DFT results

La4O4SeS (C2/m) by PBEsol -> average nearest-neighbor distance around S (CN = 6) 3.049 Å, average nearest-neighbor distance around Se (CN = 6) 3.066 Å